Compound; Space group; Method; (ρλ)_ab [10⁻¹⁶ Ω m²]; ρλ along the c-axis [10⁻¹⁶ Ω m²]
AuCu; P-6m2; DFT (PBEsol); 7.939; 7.993